[r²SCAN+rVV10] CsAtBr4 (C2/c): electron mass (normal to the bc plane) = 1.4 m_e, electron mass (along b) = 2.5 m_e, electron mass (along c) = 4.7 m_e
[r²SCAN+rVV10] Fr2CaBr4 (I4/mmm): electron mass (in the ab plane) = 0.35 m_e, electron mass (along c) = 0.37 m_e
[DFT-r2SCAN] Sc2ZrMoO8 (Cmmm): electron mass (along c) = 0.92 m_e, electron mass (along b) = 1.4 m_e, electron mass (along a) = 48 m_e
[DFT-r2SCAN] Tl3Sc(BO3)2 (P-3m1): electron mass (in the ab plane) = 0.76 m_e, electron mass (along c) = 0.62 m_e
[DFT-r2SCAN] KAg2F4 (C2/c): electron mass (at 19° from c) = 8.9 m_e, electron mass (along b) = 9.4 m_e, electron mass (at 19° from the normal to the bc plane) = 24 m_e
[r²SCAN+U+rVV10] CrOF (Cmcm): electron mass (along a) = 0.58 m_e, electron mass (along c) = 6.7 m_e, electron mass (along b) = 17 m_e
[DFT-r2SCAN] AgSnVO5 (C2/c): electron mass (at 4° from c) = 1.0 m_e, electron mass (along b) = 1.1 m_e, electron mass (at 4° from the normal to the bc plane) = 2.0 m_e
[r²SCAN+rVV10] C16H18Cl2N2O10Pd (P-1): electron mass (at 3° from a) = 2.0 m_e, electron mass (at 27° from [111]) = 7.6 m_e, electron mass (at 7° from [01−1]) = 24 m_e